Q: What does r2SCAN meta-GGA give for LaMg2Zn2Ga2 [R-3m]?
A: The modulus of rigidity (G) is 50.0 GPa, the elastic modulus (E) is 118 GPa, the Poisson ratio is 0.18, the ρ is 5.30 g cm⁻³, the bulk modulus −V(∂P/∂V) is 61.4 GPa and the Ranganathan–Ostoja-Starzewski anisotropy index is 0.27.

Task: estimate the r2SCAN meta-GGA result for AmNa₅O₆ [C2/m].
Answer: modulus of rigidity (G) 40.4 GPa, elastic modulus (E) 99.2 GPa, Poisson ratio 0.23, ρ 4.98 g cm⁻³, bulk modulus −V(∂P/∂V) 60.3 GPa and Ranganathan–Ostoja-Starzewski anisotropy index 0.22

Q: What does r2SCAN meta-GGA give for Pd₄PtSr [Cmmm]?
A: The modulus of rigidity (G) is 55.4 GPa, the elastic modulus (E) is 146 GPa, the Poisson ratio is 0.31, the ρ is 10.6 g cm⁻³, the bulk modulus −V(∂P/∂V) is 129 GPa and the Ranganathan–Ostoja-Starzewski anisotropy index is 0.12.

Q: What does r2SCAN meta-GGA give for Cu₂PtSc₄Zn [R3̄m]?
A: The modulus of rigidity (G) is 47.5 GPa, the elastic modulus (E) is 124 GPa, the Poisson ratio is 0.30, the ρ is 6.72 g cm⁻³, the bulk modulus −V(∂P/∂V) is 103 GPa and the Ranganathan–Ostoja-Starzewski anisotropy index is 0.43.

Task: estimate the r2SCAN meta-GGA result for Gd3AlC [Pm-3m].
Answer: modulus of rigidity (G) 58.1 GPa, elastic modulus (E) 139 GPa, Poisson ratio 0.19, ρ 7.02 g cm⁻³, bulk modulus −V(∂P/∂V) 75.1 GPa and Ranganathan–Ostoja-Starzewski anisotropy index 0.01

Q: What does r2SCAN meta-GGA give for AlCa₂Ga₄Pd₃ [P4̄m2]?
A: The modulus of rigidity (G) is 25.2 GPa, the elastic modulus (E) is 69.0 GPa, the Poisson ratio is 0.37, the ρ is 6.20 g cm⁻³, the bulk modulus −V(∂P/∂V) is 85.1 GPa and the Ranganathan–Ostoja-Starzewski anisotropy index is 0.31.

Task: estimate the r2SCAN meta-GGA result for MoRhW [I4mm].
Answer: modulus of rigidity (G) 70.1 GPa, elastic modulus (E) 195 GPa, Poisson ratio 0.39, ρ 14.1 g cm⁻³, bulk modulus −V(∂P/∂V) 296 GPa and Ranganathan–Ostoja-Starzewski anisotropy index 16

Q: What does r2SCAN meta-GGA give for GaNiZr [P6̄2m]?
A: The modulus of rigidity (G) is 83.9 GPa, the elastic modulus (E) is 213 GPa, the Poisson ratio is 0.27, the ρ is 7.82 g cm⁻³, the bulk modulus −V(∂P/∂V) is 154 GPa and the Ranganathan–Ostoja-Starzewski anisotropy index is 0.41.

Task: estimate the r²SCAN+rVV10 result for La6CN2 [C2/m].
Answer: modulus of rigidity (G) 13.5 GPa, elastic modulus (E) 36.6 GPa, Poisson ratio 0.36, ρ 6.10 g cm⁻³, bulk modulus −V(∂P/∂V) 41.9 GPa and Ranganathan–Ostoja-Starzewski anisotropy index 10

Q: What does r2SCAN meta-GGA give for Au₃LaSr₂ [Cmmm]?
A: The modulus of rigidity (G) is 20.7 GPa, the elastic modulus (E) is 54.6 GPa, the Poisson ratio is 0.32, the ρ is 9.12 g cm⁻³, the bulk modulus −V(∂P/∂V) is 49.3 GPa and the Ranganathan–Ostoja-Starzewski anisotropy index is 0.07.

Task: estimate the r2SCAN meta-GGA result for Pt2Si3 [Pnma].
Answer: modulus of rigidity (G) 81.7 GPa, elastic modulus (E) 210 GPa, Poisson ratio 0.29, ρ 9.83 g cm⁻³, bulk modulus −V(∂P/∂V) 159 GPa and Ranganathan–Ostoja-Starzewski anisotropy index 0.73

Q: What does r2SCAN meta-GGA give for GaNi₉Zn₂ [P4/mmm]?
A: The modulus of rigidity (G) is 80.9 GPa, the elastic modulus (E) is 213 GPa, the Poisson ratio is 0.32, the ρ is 9.13 g cm⁻³, the bulk modulus −V(∂P/∂V) is 196 GPa and the Ranganathan–Ostoja-Starzewski anisotropy index is 1.7.

Task: estimate the r2SCAN meta-GGA result for La₂Si₆Sr [P6/mmm].
Answer: modulus of rigidity (G) 20.9 GPa, elastic modulus (E) 57.1 GPa, Poisson ratio 0.37, ρ 4.48 g cm⁻³, bulk modulus −V(∂P/∂V) 72.3 GPa and Ranganathan–Ostoja-Starzewski anisotropy index 16

Task: estimate the r2SCAN meta-GGA result for Al₃Ca₃N₅ [P1̄].
Answer: modulus of rigidity (G) 64.6 GPa, elastic modulus (E) 165 GPa, Poisson ratio 0.28, ρ 3.10 g cm⁻³, bulk modulus −V(∂P/∂V) 120 GPa and Ranganathan–Ostoja-Starzewski anisotropy index 1.3

Q: What does r2SCAN meta-GGA give for Ti2GeSi [Amm2]?
A: The modulus of rigidity (G) is 86.6 GPa, the elastic modulus (E) is 217 GPa, the Poisson ratio is 0.25, the ρ is 5.32 g cm⁻³, the bulk modulus −V(∂P/∂V) is 144 GPa and the Ranganathan–Ostoja-Starzewski anisotropy index is 0.85.

Task: estimate the r2SCAN meta-GGA result for Al₁₂Co₇ [P1̄].
Answer: modulus of rigidity (G) 101 GPa, elastic modulus (E) 248 GPa, Poisson ratio 0.23, ρ 5.00 g cm⁻³, bulk modulus −V(∂P/∂V) 152 GPa and Ranganathan–Ostoja-Starzewski anisotropy index 0.07

Q: What does r2SCAN meta-GGA give for Cd₂Gd [P6/mmm]?
A: The modulus of rigidity (G) is 30.8 GPa, the elastic modulus (E) is 78.5 GPa, the Poisson ratio is 0.27, the ρ is 8.59 g cm⁻³, the bulk modulus −V(∂P/∂V) is 54.9 GPa and the Ranganathan–Ostoja-Starzewski anisotropy index is 0.72.

Task: estimate the r2SCAN meta-GGA result for CaCsN₃O₆ [R3].
Answer: modulus of rigidity (G) 14.1 GPa, elastic modulus (E) 36.4 GPa, Poisson ratio 0.29, ρ 3.06 g cm⁻³, bulk modulus −V(∂P/∂V) 29.0 GPa and Ranganathan–Ostoja-Starzewski anisotropy index 0.92

Task: estimate the r²SCAN+rVV10 result for C₈H₁₆N₂O₂ [P2₁/c].
Answer: modulus of rigidity (G) 6.5 GPa, elastic modulus (E) 16.6 GPa, Poisson ratio 0.28, ρ 1.21 g cm⁻³, bulk modulus −V(∂P/∂V) 12.0 GPa and Ranganathan–Ostoja-Starzewski anisotropy index 2.6

Task: estimate the r2SCAN meta-GGA result for Nb3CoB7 [Cmcm].
Answer: modulus of rigidity (G) 195 GPa, elastic modulus (E) 477 GPa, Poisson ratio 0.23, ρ 6.89 g cm⁻³, bulk modulus −V(∂P/∂V) 289 GPa and Ranganathan–Ostoja-Starzewski anisotropy index 0.01

Task: estimate the r2SCAN meta-GGA result for Al₂₀LuV₂ [Fd3̄m].
Answer: modulus of rigidity (G) 64.8 GPa, elastic modulus (E) 160 GPa, Poisson ratio 0.24, ρ 3.66 g cm⁻³, bulk modulus −V(∂P/∂V) 102 GPa and Ranganathan–Ostoja-Starzewski anisotropy index 0.05

Q: What does r2SCAN meta-GGA give for CoHf₃Te₂Ti₃ [P6̄2m]?
A: The modulus of rigidity (G) is 66.1 GPa, the elastic modulus (E) is 169 GPa, the Poisson ratio is 0.28, the ρ is 9.65 g cm⁻³, the bulk modulus −V(∂P/∂V) is 127 GPa and the Ranganathan–Ostoja-Starzewski anisotropy index is 0.07.

As measured, Dy2S3 (Pnma) has a density of 6.55 g/cm³ (orthorhombic).
Q: What does r2SCAN meta-GGA give for Dy2S3 [Pnma]?
A: The modulus of rigidity (G) is 41.6 GPa, the elastic modulus (E) is 108 GPa, the Poisson ratio is 0.29, the ρ is 6.52 g cm⁻³, the bulk modulus −V(∂P/∂V) is 86.6 GPa and the Ranganathan–Ostoja-Starzewski anisotropy index is 0.34.

Task: estimate the r2SCAN meta-GGA result for Mg₂Rh₃Y [P3̄m1].
Answer: modulus of rigidity (G) 53.5 GPa, elastic modulus (E) 140 GPa, Poisson ratio 0.31, ρ 7.48 g cm⁻³, bulk modulus −V(∂P/∂V) 121 GPa and Ranganathan–Ostoja-Starzewski anisotropy index 0.05